Calculated properties

When the (010) face of MnCoAlB₂ (manganese cobalt aluminum boride) (space group Amm2) (5.8 Å thick) is calculated with DFT (PBEsol), the density of states within about 0.2 eV of the Fermi level is 0.744 states/eV per atom.

When the (100) Sr₂MnO₃Cl surface (space group P4/nmm) (9.6 Å thick) is calculated with PET-OMat-S (machine-learned potential), the surface energy is 0.74 J/m².

We ran GAM on As substituting for Ge in YZrGe (space group I4/mmm) (1 in 10) and found that its density of states within about 0.4 eV of the Fermi level is 1.047 states/eV per atom.

We ran SevenNet-l3i5 (machine-learned potential) on Hf3CuGa3 (space group C2/m) and found that its energy of formation is -0.46 eV per atom.

We ran DFT (PBEsol) on the (100) face of Mn-Ga-Al compound Mn₄GaAl₅ (space group C2/m) (11.8 Å thick) and found that its surface energy is 2.12 J/m².

When the (110) face of Sc-Pd-Cu-Al compound Sc₂PdCuAl₄ (space group Amm2) (8.8 Å thick) is calculated with DFT (r2SCAN), the surface energy is 1.96 J/m².

When the (010) Cd₂Hg₃STe₄ surface (space group Cm) (6.8 Å thick) is calculated with DFT (r2SCAN), the theoretical smallest direct gap is 1.345 eV.

We ran optB88-vdW on a zinc-for-gallium substitution (4-fold site) in La₂Pd₄Ga₃Si (lanthanum palladium gallium silicide) (space group C222) (1 of 9 replaced) and found that its density of states within about 0.4 eV of the Fermi level is 0.594 states/eV per atom.